Simulation summary

[ωB97X-D3(BJ)] gaseous TiF4(thf), name: tetrafluoro(tetrahydrofuran)titanium: shortest Ti–F bond length (central atom to ligand) = 1.759 Å, maximum Ti–F distance (central atom to ligand) = 1.770 Å, Ti–O distance = 2.219 Å, smallest angle subtended at titanium by two bonded fluorine atoms = 98 degrees, largest F–Ti–F bond angle = 121 degrees, smallest fluorine–titanium–oxygen angle = 81 degrees